Calculated properties

1. (1 1 0)-oriented Ni₃PdFe₂Mn₂ surface (P4/mmm, No. 123), 3.7-Å-thick slab: PET-OMat-S (machine-learned potential) E_surf 1.96 J m⁻²
2. SrAgIn (P-62m), (10-10) surface, 6.7 Å film: PBEsol electron work function 2.63 eV
3. (11-20)-oriented AlAgY surface (P-6m2, No. 187), 9.1-Å-thick slab: PBEsol (remark: doubtful: the cells may differ in a second way, such as a distortion that only some of them made, so their differences needn't come from the stated change) electronic density of states near the Fermi level (within about 0.2 eV) 0.946 states/eV per atom
4. AlIn₇As₈ (R3m, No. 160), neutral As vacancy defect (VAs) (site 7 of 8), simulation box of 48 atoms: r2SCAN+D3(BJ)-ATM (remark: doubtful) M_tot per cell 0.999 μB